| Compound | Case | Method | Volume [Å³ per atom] |
|---|---|---|---|
| MnP-type MoAs | +0.75% uniaxial strain along [010] | HSEsol | 15.6 |